Within PBEsol ΔSCF on r2SCAN+rVV10 geometries, a C atom (in C2H6NSi; bonded to 2 H, N and Si) of the adsorbed product of the step O-SiH(NMe2)2* → O-SiH(NMeCH2)* + HNMe2 (earlier: SiH(NMe2)3 binds at O-H and loses NMe2 as HNMe2) on amorphous SiO2 with 4.1 OH per nm² (coverage 0.69 per nm²) (remark: its lab check passed, but had no case like this; one small patch, and a learned potential made the glass; the surface is metastable, as it has a lower form; the product may have lower forms) is found to have a C 1s binding energy (referenced to the vacuum level of the adsorbate-free surface, calibrated to one measured line) of 290.89 eV.
Within RPBE ΔSCF on r2SCAN+rVV10 geometries, a C atom (in C9H15Pt; bonded to H, 2 C and Pt; one of 3 alike) of the adsorbed product of the step Pt(MeCp)Me3 → C9H15Pt* + H* (Pt(MeCp)Me3 dissociates at a C-H bond of the ring's methyl) on Ir(111) surface with a 1/4 ML (2×2) oxygen overlayer in fcc hollow sites (adsorbate coverage of 0.98 per nm²) (remark: its lab check passed, but had no case like this; the product may have lower forms) is found to have an E_B(C 1s) (E_F = 0, calibrated to one experimental line) of 284.56 eV.
Within HSE06 ΔSCF on r2SCAN+rVV10 geometries, a C atom (bonded to 3 H and C; one of 3 alike) of gaseous tert-butylhydrazine (tBuNHNH2) (isolated, in vacuum) is found to have a C 1s core ionization energy (vacuum-level reference, calibrated using one measured peak) of 290.23 eV and a C 1s binding energy shift relative to C bonded to 4 H in gas-phase CH4 of -0.61 eV.
Within r2SCAN ΔSCF on r2SCAN+rVV10 geometries, a C atom (bonded to 2 H and 2 C; one of 2 alike) of intact adsorbed BuSH on bare Cu(111) (coverage 1.14 per nm²) (remark: its lab check passed, but had no case like this; the hole is probably overscreened in this small cell) is found to have an E_B(C 1s) (E_F = 0, calibrated to one experimental line) of 284.98 eV.
A C atom (in C6MoO6; bonded to O and Mo; 2.2 Å above the adsorbate-free surface's top heavy atom; one of 4 alike) of reacted Mo(CO)6 (turned into C6H2MoNO6 (with NH2 from the slab, on Si)) on non-crystalline Si3N4 functionalized with NH2 at 4.3 groups/nm² and NH at 4.3 groups/nm² (adsorbate coverage of 0.86 per nm²) was studied in HSE06 ΔSCF on r2SCAN+rVV10 geometries (remark: its lab check passed, but had no case like this; one small patch, and a learned potential made the glass; the surface is metastable, as it has a lower form; other products may be lower), where its C 1s binding energy (referenced to the vacuum level of the adsorbate-free surface, calibrated to one measured line) equals 291.13 eV.
A C atom (in C2H5Zn; bonded to 3 H and C) of reacted ZnEt2 (split into C2H5Zn (on As) and C2H5 (on Ga)) on pristine GaAs(110) (adsorbate coverage of 0.74 per nm²) was studied in PBEsol ΔSCF on r2SCAN+rVV10 geometries (remark: its lab check passed, but had no case like this; other products may be lower), where its C 1s binding energy (referenced to the vacuum level of the adsorbate-free surface, calibrated to one measured line) equals 289.31 eV.
Within RPBE ΔSCF on r2SCAN+rVV10 geometries, a C atom (in C6H7; bonded to 3 H and C) of reacted Pt(MeCp)Me3 (split into C2H6Pt (on Ru), C6H7 (on Ru) and CH3 (on Ru)) on clean Ru(0001) surface (adsorbate coverage of 0.99 per nm²) (remark: its lab check passed, but had no case like this; other products may be lower) is found to have an E_B(C 1s) (E_F = 0, calibrated to one experimental line) of 284.43 eV.
A C atom (in CH3; bonded to 3 H, and to Al of the surface; one of 2 alike) of reacted GaMe3 (split into CH3Ga (on Al and N) and 2 × CH3 (on Al)) on pristine AlN(10-10) (adsorbate coverage of 1.08 per nm²) was studied in HSE06 ΔSCF on r2SCAN+rVV10 geometries (remark: its lab check passed, but had no case like this; other products may be lower), where its C 1s binding energy (referenced to the vacuum level of the adsorbate-free surface, calibrated to one measured line) equals 287.80 eV.
A C atom (in C2H6Al; bonded to 3 H and Al, and to Zn of the surface) of reacted AlMe3 (split into C2H6Al (on O and Zn) and CH3 (on In)) on bare amorphous InGaZnO4 substrate (adsorbate coverage of 0.86 per nm²) was studied in r2SCAN ΔSCF on r2SCAN+rVV10 geometries (remark: its lab check passed, but had no case like this; one small patch, and a learned potential made the glass; other products may be lower), where its C 1s binding energy (referenced to the vacuum level of the adsorbate-free surface, calibrated to one measured line) equals 290.05 eV.
Within HSE06 ΔSCF on r2SCAN+rVV10 geometries, a C atom (in C9H24HfN3; bonded to 3 H and N; C-N 1.48 Å; one of 2 alike) of the adsorbed product of the step Hf(NEtMe)4 → Hf(NEtMe)3* + NEtMe* on pristine monoclinic HfO2(-111) (adsorbate coverage of 0.76 per nm²) (remark: its lab check passed, but had no case like this; the product may have lower forms) is found to have a C 1s binding energy (referenced to the vacuum level of the adsorbate-free surface, calibrated to one measured line) of 290.78 eV.
A C atom (in CH3; bonded to 3 H, and to 3 Co of the surface) of the adsorbed product of the step SiMe3* → SiMe2* + Me* (earlier: SiMe3(NMe2) dissociates at its bond to NMe2) on clean Co(0001) surface (adsorbate coverage of 1.19 per nm²) was studied in PBEsol ΔSCF on r2SCAN+rVV10 geometries (remark: its lab check passed, but had no case like this; the product may have lower forms), where its E_B(C 1s) (E_F = 0, calibrated to one experimental line) equals 284.03 eV.
A C atom (in C5MoO5; bonded to O and Mo, and to 3 Mo of the surface; one of 3 alike) of the adsorbed product of the step Mo(CO)6 → Mo(CO)5* + CO* on clean Mo(110) surface (adsorbate coverage of 0.89 per nm²) was studied in PBEsol ΔSCF on r2SCAN+rVV10 geometries (remark: its lab check passed, but had no case like this; the product may have lower forms), where its E_B(C 1s) (E_F = 0, calibrated to one experimental line) equals 284.83 eV.
Within r2SCAN ΔSCF on r2SCAN+rVV10 geometries, a C atom (in C9H17N2Zr; bonded to 3 H and N; one of 4 alike) of the adsorbed product of the step O-H* + ZrCp(NMe2)3 → O-Zr(C5H5)(NMe2)2* + HNMe2 on hydroxylated α-Al2O3(0001) (15.3 bridging OH/nm²) (adsorbate coverage of 0.73 per nm²) (remark: its lab check passed, but had no case like this; the product may have lower forms) is found to have a C 1s binding energy (referenced to the vacuum level of the adsorbate-free surface, calibrated to one measured line) of 289.34 eV.
A C atom (in C5H13AlO; bonded to 3 H and C; one of 2 alike) of reacted AlMe2(OiPr) (inserted into a surface Si-Si bond) on H-covered Si(100)-p(2×1) with all dimers doubly occupied (one H per dimer Si) (adsorbate coverage of 0.85 per nm²) was studied in HSE06 ΔSCF on r2SCAN+rVV10 geometries (remark: its lab check passed, but had no case like this; other products may be lower), where its C 1s binding energy (referenced to the vacuum level of the adsorbate-free surface, calibrated to one measured line) equals 289.91 eV.
Within RPBE ΔSCF on r2SCAN+rVV10 geometries, a C atom (bonded to H, C and N, and to Ru of the surface; one of 2 alike) of intact adsorbed pyrrole on bare RuAl(110) (coverage 1.00 per nm²) (remark: its lab check passed, but had no case like this) is found to have an E_B(C 1s) (E_F = 0, calibrated to one experimental line) of 284.93 eV.
A C atom (bonded to 2 C and F, and to Si of the surface) of intact adsorbed hexafluorobutadiene on bare TiSi2 (001) substrate (C54 phase) (adsorbate coverage of 0.64 per nm²) was studied in RPBE ΔSCF on r2SCAN+rVV10 geometries (remark: its lab check passed, but had no case like this; the thin slab distorts; the surface is metastable, as it has a lower form; at best metastable, as a reacted form is lower), where its E_B(C 1s) (E_F = 0, calibrated to one experimental line) equals 285.95 eV.
A C atom (bonded to H and 3 C) of gaseous 1-isopropylcyclopentadiene (iPrCpH) (isolated, in vacuum) was studied in PBEsol ΔSCF on r2SCAN+rVV10 geometries, where its C 1s core ionization energy (vacuum-level reference, calibrated using one measured peak) equals 290.77 eV and its C 1s binding energy shift relative to C bonded to 4 H in gas-phase CH4 equals -0.07 eV.
Within PBEsol ΔSCF on r2SCAN+rVV10 geometries, a C atom (bonded to 2 H and 2 C) of gaseous propionic acid (EtCOOH) (isolated, in vacuum) is found to have a C 1s core ionization energy (vacuum-level reference, calibrated using one measured peak) of 291.46 eV and a C 1s binding energy shift relative to C bonded to 4 H in gas-phase CH4 of 0.62 eV.
Within PBEsol ΔSCF on r2SCAN+rVV10 geometries, a C atom (bonded to 3 H and C) of intact adsorbed acetic acid on bare Ge(100), with buckled dimers (p(2×2)) (coverage 0.78 per nm²) (remark: less sure, as electrons probably drifted into a level that the hole pulls down) is found to have a C 1s binding energy (referenced to the vacuum level of the adsorbate-free surface, calibrated to one measured line) of 291.05 eV.
Within r2SCAN ΔSCF on r2SCAN+rVV10 geometries, a C atom (bonded to 2 C and N) of intact adsorbed aniline on pristine TiN(100) (adsorbate coverage of 0.86 per nm²) (remark: its lab check passed, but had no case like this) is found to have an E_B(C 1s) (E_F = 0, calibrated to one experimental line) of 286.18 eV.
A C atom (bonded to O and W, and to Co of the surface) of intact adsorbed W(CO)6 on bare CoSi2(111), ending in a Si-Co-Si trilayer (coverage 0.91 per nm²) was studied in PBEsol ΔSCF on r2SCAN+rVV10 geometries (remark: its lab check passed, but had no case like this; partly dissociated, with a bond stretched by over 18%; at best metastable, as a reacted form is lower), where its E_B(C 1s) (E_F = 0, calibrated to one experimental line) equals 285.42 eV.
A C atom (bonded to O) of gaseous carbon monoxide (CO) (isolated, in vacuum) was studied in RPBE ΔSCF on r2SCAN+rVV10 geometries, where its C 1s core ionization energy (vacuum-level reference, calibrated using one measured peak) equals 296.11 eV and its C 1s binding energy shift relative to C bonded to 4 H in gas-phase CH4 equals 5.27 eV.
Within PBEsol ΔSCF on r2SCAN+rVV10 geometries, a C atom (bonded to 3 H and N; one of 6 alike) of gaseous tris(dimethylamido)(methyl)tin (SnMe(NMe2)3) (isolated, in vacuum) is found to have a C 1s core ionization energy (vacuum-level reference, calibrated using one measured peak) of 290.83 eV and a C 1s binding energy shift relative to C bonded to 4 H in gas-phase CH4 of -0.01 eV.
Within PBEsol ΔSCF on r2SCAN+rVV10 geometries, a C atom (bonded to 3 H and C; C-C 1.50 Å) of gaseous acetylacetone (enol) (Hacac) (isolated, in vacuum) is found to have a C 1s core ionization energy (vacuum-level reference, calibrated using one measured peak) of 290.88 eV and a C 1s binding energy shift relative to C bonded to 4 H in gas-phase CH4 of 0.04 eV.